First-principles data

Rh_5/CH3–Si(111) (one CH3 on each top-layer Si atom), lowest-energy structure found, unreacted with the surface
functional: rev-vdW-DF2
remark: the same calculation in r2SCAN+rVV10 missed its lab check; may include a change of the surface itself; rests on an intact structure that is metastable against reacting with the surface
energy required to break up into separate 3- and 2-atom clusters on the surface: 3.67 eV

5-atom ruthenium nucleus on the surface of monolayer WS2, lowest-energy structure found, unreacted with the surface
functional: r²SCAN+rVV10
remark: this method missed its lab check; rests on an intact structure that is metastable against reacting with the surface
energy required to break up into separate 3- and 2-atom clusters on the surface: 3.43 eV